Calculated properties

r²SCAN run on Pb3SnTe4 (Cmmm, No. 65), neutral Te monovacancy (VTe) (next to 5 Pb and 1 Sn), 32-atom cell finished: avg. 1NN radial relaxation around the defect (+ outward, − inward) = -0.140 angstrom, maximum host-atom displacement Δr_max = 0.479 angstrom
r²SCAN run on YTaGe (P4/nmm, No. 129), substitutional In impurity at the Ge site (InGe), 1 in 8 finished: a-axis length = 4.052 angstrom, length of lattice vector c = 7.849 angstrom, average bond length at the dopant site (9 nearest neighbors) = 2.988 angstrom, relative change in mean atomic volume = 1.877 %
HSE12 run on Sc4GeS3, (100) film, about 8 Å thick, with Y for the outermost Sc finished: computed band gap = 0.00 eV
MACE-MPA-0+D3(BJ) (machine-learned potential) run on In2TeSe (P63mc) finished: volume per atom = 32.7 Å³/atom
DFT-LDA run on SrGeSe3 (C2/m, No. 12) (remark: doubtful: it includes the strain energy of another functional's geometry) finished: formation energy = -0.90 eV atom⁻¹
HSE12 run on HfTa5Mo4(1 1 0) surface (P4/mmm, No. 123), 4.5 Å film finished: computed band gap = 0.00 eV
DFT-LDA run on wurtzite-derived Mg2SbN3 (Cmc21), (100) surface, 15.4 Å film finished: ionization energy = 5.25 eV
DFT-LDA run on Nb2WVS8 (Pmm2) finished: DOS near EF (about ±0.4 eV) = 0.623 states/eV per atom
PET-OMat-S (machine-learned potential) run on In3Sn (P4/mmm), Ge substituting for Sn, 1 in 8 (remark: doubtful: it relaxed to a cell whose proportions differ from the given one's by over 8%) finished: substitutional energy = 0.46 eV
r²SCAN run on BaPt2Al2 (I4/mmm), (100) surface, 8.5 Å film finished: mean nearest-neighbor separation = 2.649 angstrom, geometric slab thickness excluding atomic radii = 6.492 angstrom, smallest interatomic separation = 2.453 angstrom
GGA-PBEsol run on Cd6SSe4Te(1 0 0) surface (C2, No. 5), 6.5 Å film finished: electron affinity χ = 4.09 eV
r²SCAN run on FeIr3 (P4/mmm, No. 123), substitutional W impurity at the Fe site (WFe), 1 in 8 (remark: doubtful) finished: substitutional energy = -1.49 eV
r²SCAN+rVV10 run on GeSb2SeTe3 (Pm), sheet, 2 layers (remark: doubtful) finished: workfunction = 5.49 eV
HSE run on Ca2Cu4AlGe3 (C222, No. 21), substitutional Au impurity at the Cu site (AuCu) (site 3 of 3), 1 in 12 finished: substitutional energy = -0.54 eV
HSE run on Ti2V3C4 (C2/m), (001) surface, 6.3 Å film finished: workfunction = 3.06 eV
MACE-MPA-0 (machine-learned potential) run on La4Se3S5 (P1, No. 1) finished: volume per atom = 24.3 Å³/atom